DFT results

formula, symmetry, case, method, result
Fe2RhPt6, No. 12, -, DFT (r2SCAN), electronic DOS at the Fermi energy 0.81 per eV per atom
full-Heusler Ir2MnAl, -, -, DFT (r2SCAN), B0 237 GPa
LiPbYS3, C2/m, -, DFT (r2SCAN), ⟨V_Bader⟩(Li) 3.9 Å3; ⟨V_Bader⟩(Pb) 24.3 Å3; ⟨V_Bader⟩(Y) 14.3 Å3; ⟨V_Bader⟩(S) 30.9 Å3
YZn9In2, No. 166, -, DFT (r2SCAN), mean Bader charge on yttrium atoms 1.61 e; mean Bader charge on zinc atoms -0.20 e; mean Bader charge on indium atoms 0.07 e
BaMgAg2, No. 59, -, DFT (r2SCAN), B0 32 GPa
Ca3PtSn3Ge2, No. 189, Sn-119 Moessbauer spectrometry, DFT (r2SCAN), isomer shift at Sn nuclei (CaSnO3 or SnO2 standard) 2.14 mm/s; electric quadrupole splitting at the tin nucleus 0.96 mm/s; tin electric field gradient (Vzz) -11.6 ×10²¹ V/m²; EFG asymmetry parameter η at the Sn site 0.08
GdAlO3, Imma, -, r2SCAN shifted to the HSE06 gap, n(0) 1.97; clamped-ion dielectric permittivity ε(∞) 3.90; refractive index at a wavelength of 589 nm 2.00; zero-frequency electronic birefringence Δn(0) 0.049; Δn at 589 nm 0.052; Vd 53
Ba2Pt6GaGe, No. 166, -, DFT (r2SCAN), NN Pt–Ge separation 2.46 Å; NN Pt–Ga separation 2.54 Å; NN Ba–Pt separation 3.26 Å
RaEuCuFeO5, No. 99, -, r2SCAN+U, magnetic moment 0.0 μ_B/atom
V2WGe6, No. 21, -, DFT (r2SCAN), electronic DOS at the Fermi energy 0.25 per eV per atom
NbVCAs, No. 186, -, DFT (r2SCAN), V/N 13 A^3/atom
AuClF2, No. 52, -, r2SCAN+rVV10 shifted to the HSE06 gap, threshold energy for direct absorption of 1 per micrometer 3.69 eV; theoretical blueshift of the absorption onset from the bandgap 0.29 eV; threshold energy for direct absorption of 10 per micrometer 3.86 eV; α at 589 nm (direct transitions only) 0.00 per μm; photovoltaic efficiency limit of a 0.5 μm film from direct optical transitions 0.8 %